DFT results

Within GW (G0W0 from PBE), Cd4GeSiO8 (P2/m) (under biaxial strain of +1.6% in the (010) plane) is found to have a calculated band gap of 1.51 eV.
Within r²SCAN, Mo5Ta2 (R-3m) (under biaxial strain of +2% in the (10-10) plane, other dimensions fixed) is found to have a density of states within about 0.2 eV of the Fermi level of 0.442 states/eV per atom, an energy relative to the unstrained cell of 21.53 meV/atom and a mean in-plane stress, positive in tension of 10.47 GPa.